Calculated properties

## C1b MnPtSb, (111) slab
r²SCAN results
surface energy σ: 1.11 J/m²

## CaAuGa (space group Pnma), (101) slab
PBEsol results
surface energy σ: 0.77 J/m²

## huntite-type erbium aluminum borate, (11-23) slab
r²SCAN results
surface energy σ: 1.32 J/m²

## Sc3Zn3N (space group Fd-3m), (111) slab
r²SCAN results
surface energy σ: 1.52 J/m²

## Al2TeSe2 (space group Cc), (201) surface
r²SCAN+rVV10 results
surface energy σ: 0.45 J/m²

## CdZn3S4 (space group I-42m), (001) slab
r²SCAN+rVV10 results
surface energy σ: 0.85 J/m²

## CdZn4Se4S (space group Imm2), (152) slab
r²SCAN+rVV10 results
surface energy σ: 0.56 J/m²

## Y3CoO6 (space group R-3), (0001) surface, no spin
r²SCAN results
surface energy σ: 1.48 J/m²

## HfTi3N4 (space group Cmmm), (010) surface
PBEsol results
surface energy σ: 1.54 J/m²

## hafnium monosilicide (space group Cmcm), (111) slab
r²SCAN results
surface energy σ: 1.60 J/m²

## NaCuTe (space group P4/nmm), (113) surface
r²SCAN+rVV10 results
surface energy σ: 0.39 J/m²

## BaIn2Al2 (space group I4/mmm), (103) slab
r²SCAN results
surface energy σ: 0.65 J/m²

## Ni7PdGe8 (space group P-1), (010) slab, spin polarisation off
r²SCAN results
surface energy σ: 1.41 J/m²

## ScHf3 (space group P63/mmc), (11-22) slab
r²SCAN results
surface energy σ: 2.04 J/m²

## Cd4TeS3 (space group I-42m), (110) slab
r²SCAN+rVV10 results
surface energy σ: 0.50 J/m²

## NiMnIn2O6 (space group P21/c), (111) slab
r²SCAN results
surface energy σ: 1.31 J/m²

## calcium ferrite (space group Cmcm), (130) slab
r²SCAN results
surface energy σ: 0.83 J/m²

## AgCuHgSiS4 (space group I-4), (110) slab
r²SCAN results
surface energy σ: 0.47 J/m²

## Sc7Co2Te2 (space group Imm2), (031) slab
r²SCAN results
surface energy σ: 0.98 J/m²

## Ta2Co6B (space group Fm-3m), (211) slab
r²SCAN results
surface energy σ: 2.96 J/m²

## BaBiBS4 (space group P-1), (100) surface
r²SCAN results
surface energy σ: 0.13 J/m²

## Ti3Rh2In3 (space group P-62m), (20-21) slab
r²SCAN results
surface energy σ: 1.56 J/m²

## CuBe2GaS4 (space group I-42m), (110) slab
r²SCAN results
surface energy σ: 0.61 J/m²

## Ba2CaSn2N2 (space group P21/m), (20-1) surface
r²SCAN results
surface energy σ: 0.54 J/m²

## HgAu2SiTeSe3 (space group Cm), (010) slab
r²SCAN+rVV10 results
surface energy σ: 0.35 J/m²

## CoAl6 (space group Cmcm), (101) slab, spin polarisation off
PBEsol results
surface energy σ: 1.03 J/m²

## Ag7Al3 (space group Amm2), (151) slab
r²SCAN results
surface energy σ: 1.04 J/m²

## ScZr5N4 (space group C2/m), (11-2) slab
r²SCAN results
surface energy σ: 1.56 J/m²

## Nb4V2Si5 (space group Ibam), (211) slab
r²SCAN results
surface energy σ: 2.42 J/m²

## Zr5Sn3N (space group P63/mcm), (11-22) slab
r²SCAN results
surface energy σ: 1.47 J/m²

## ZnInAsSe (space group R3m), (11-20) slab
r²SCAN results
surface energy σ: 0.45 J/m²

## Cs4O (space group I41/amd), (321) slab
r²SCAN+rVV10 results
remark: perhaps lowered by a distortion
surface energy σ: 0.06 J/m²